Calculated properties

Formula & Case & Functional & Remark & Result \\
\hline
solute Ti at the Σ11 (332) [11̄0] symmetric tilt boundary of a bcc Mo bicrystal & substituting for Mo, 1.07 solute atoms per nm² & LAK + Landauer transport & the same calculation in r2SCAN missed its lab check on pure metals' clean boundaries; the solute hardly binds there; the solute's site lies off the boundary plane; may not be converged & solute contribution to the specific grain boundary resistance -0.019 fΩ m²; specific resistance 0.938 fΩ m²; mean reflection coefficient for electrons 52.1 %; Landauer conductance per unit area 0.5548 ×10¹⁵ S/m² \\
hydrogen at the asymmetric (10 6̄ 4̄ 1)/(8 6̄ 2̄ 9̄) grain boundary with 70° misorientation in hexagonal close-packed ruthenium & lowest arrangement found, 1.99 solute atoms per nm² & PBEsol + Landauer transport & the same calculation in r2SCAN missed its lab check on pure metals' clean boundaries & solute contribution to the specific grain boundary resistance -0.007 fΩ m²; specific resistance 0.756 fΩ m²; mean electron reflection probability for incidence from the (10 6̄ 4̄ 1) grain 51.3 %; mean electron reflection probability for incidence from the (8 6̄ 2̄ 9̄) grain 57.2 %; Landauer conductance per unit area 0.7182 ×10¹⁵ S/m² \\
Si at the Σ3(112)[11̄0] symmetric tilt GB in fcc Cu & substituting for Cu, 6.39 solute atoms per nm² & r²SCAN + Landauer transport & this method missed its lab check on pure metals' clean boundaries; may not be converged & solute contribution to the specific grain boundary resistance 0.314 fΩ m²; specific resistance 0.419 fΩ m²; mean reflection coefficient for electrons 32.1 %; Landauer conductance per unit area 0.7654 ×10¹⁵ S/m² \\
B at the Σ7 (321)[-111] symmetric tilt grain boundary in bcc W & interstitial, 1.06 solute atoms per nm² & PBEsol + Landauer transport & the same calculation in r2SCAN missed its lab check on pure metals' clean boundaries; may not be converged & solute contribution to the specific grain boundary resistance 0 fΩ m²; specific resistance 1.10 fΩ m²; mean reflection coefficient for electrons 50.2 %; Landauer conductance per unit area 0.4549 ×10¹⁵ S/m² \\
symmetric [11̄0] tilt grain boundary on the (112) plane of C11b MoSi₂ containing Zn in place of Si & 1.22 solute atoms per nm² & PBEsol + Landauer transport & the same calculation in r2SCAN missed its lab check on pure metals' clean boundaries; may not be converged; sensitive to the cell, as the crystal has few channels & solute contribution to the specific grain boundary resistance 8.2 fΩ m²; specific resistance 21.9 fΩ m²; mean reflection coefficient for electrons 76.0 %; Landauer conductance per unit area 0.03467 ×10¹⁵ S/m² \\
Ta-on-Ni substitutional defect at a CsCl-type NiAl Σ5 (310)[001] symmetric tilt CSL boundary & 1.29 solute atoms per nm² & PBEsol + Landauer transport & the same calculation in r2SCAN missed its lab check on pure metals' clean boundaries; may not be converged & solute contribution to the specific grain boundary resistance 0.39 fΩ m²; specific resistance 0.946 fΩ m²; mean reflection coefficient for electrons 48.8 %; Landauer conductance per unit area 0.5154 ×10¹⁵ S/m² \\
zinc on the Co sublattice at the Σ11 (113)[11̄0] symmetric tilt grain boundary in fluorite CoSi₂ & 2.13 solute atoms per nm² & LAK + Landauer transport & the same calculation in r2SCAN missed its lab check on pure metals' clean boundaries; may not be converged & solute contribution to the specific grain boundary resistance 0.64 fΩ m²; specific resistance 2.70 fΩ m²; mean reflection coefficient for electrons 68.3 %; Landauer conductance per unit area 0.2529 ×10¹⁵ S/m² \\
substitutional Mn on Sc sites at the Σ5 (310)[001] STGB in L1₂ Al₃Sc & 0.95 solute atoms per nm² & LDA + Landauer transport & the same calculation in r2SCAN missed its lab check on pure metals' clean boundaries; what a magnetic solute adds depends strongly on the functional; may not be converged & solute contribution to the specific grain boundary resistance 0.23 fΩ m²; specific resistance 1.99 fΩ m²; mean reflection coefficient for electrons 53.6 %; Landauer conductance per unit area 0.2691 ×10¹⁵ S/m² \\
carbon interstitial at the Σ75 asymmetric grain boundary (3 4̄ 0)/(2 1̄1 10) in face-centered cubic rhodium, misorientation angle 52.2° & site ranked 73 of 141 from the most stable by a learned potential, 0.92 solute atoms per nm² & LAK + Landauer transport & the same calculation in r2SCAN missed its lab check on pure metals' clean boundaries & solute contribution to the specific grain boundary resistance 0.015 fΩ m²; specific resistance 0.417 fΩ m²; mean electron reflection probability for incidence from the (3 4̄ 0) grain 49.7 %; mean electron reflection probability for incidence from the (2 1̄1 10) grain 49.2 %; Landauer conductance per unit area 1.184 ×10¹⁵ S/m² \\
fcc Ir Σ3(111)[11̄0] symmetric tilt GB (coherent twin) with S solute & substituting for Ir, 1.3 solute atoms per nm² & PBEsol + Landauer transport & the same calculation in r2SCAN missed its lab check on pure metals' clean boundaries; may not be converged & solute contribution to the specific grain boundary resistance 0.115 fΩ m²; specific resistance 0.212 fΩ m²; mean reflection coefficient for electrons 28.8 %; Landauer conductance per unit area 1.362 ×10¹⁵ S/m² \\
Al_Cu substitution at the (101)[010] STGB in θ-CuAl₂ & 4.34 solute atoms per nm² & PBEsol + Landauer transport & the same calculation in r2SCAN missed its lab check on pure metals' clean boundaries; a lower structure of the clean boundary exists; the solute hardly binds there; the solute's site lies off the boundary plane; the solute changed the boundary's structure; may not be converged & solute contribution to the specific grain boundary resistance 0.131 fΩ m²; specific resistance 0.768 fΩ m²; mean reflection coefficient for electrons 43.7 %; Landauer conductance per unit area 0.5692 ×10¹⁵ S/m² \\
Cl substituting for Al at the Σ7 (321)[-111] symmetric tilt grain boundary in CsCl-type RuAl & 1.0 solute atoms per nm² & r²SCAN + Landauer transport & this method missed its lab check on pure metals' clean boundaries; may not be converged & solute contribution to the specific grain boundary resistance 0.13 fΩ m²; specific resistance 1.25 fΩ m²; mean reflection coefficient for electrons 63.1 %; Landauer conductance per unit area 0.5043 ×10¹⁵ S/m² \\